Formula	Symmetry	Case	Method	Remark	Result
monoclinic O2Zr	-	F–vacancy complex (F_O–V_O), charge 0, spin 1/2, on the O site with 4 Zr at a mean 2.21 Å and the O site with 3 Zr at a mean 2.09 Å, about C1 symmetry, nucleus: Zr with 7 O at 2.04 to 2.29 Å, 5.81 Å from the atom with the most spin	r2SCAN on HSE06 geometries	not checked against measurements	e²qQ/h (⁹¹Zr) -23.7 MHz
HfZrO4	Pc	vacancy of Hf, polar orthorhombic phase, Hf and Zr in alternate (001) planes, charge -3, spin 1/2, about C1 symmetry, nucleus: Zr with 7 O at 2.00 to 2.31 Å, 2.14 Å from the atom with the most spin	HSE06	this charge is never the stable one	e²qQ/h (⁹¹Zr) 22.8 MHz; electric field gradient asymmetry parameter 0.70; net unpaired spin inside the atomic Voronoi polyhedron -0.010 electrons; net s-electron spin within the atom's projector augmented-wave sphere -0.003 electrons; Nd↑ − Nd↓ in the atom's PAW sphere -0.008 electrons